Simulation summary

formula, symmetry, method, modulus of elasticity in shear [GPa], Young's modulus of elasticity [GPa]
MnWB, P-62m, r2SCAN, 202, 491
MgTi2V2N5, Pm, r2SCAN, 203, 492
L12 GaPt3, Pm-3m, PBE, 79.8, 213
Sn6CoSc2, Cmmm, r2SCAN, 43, 109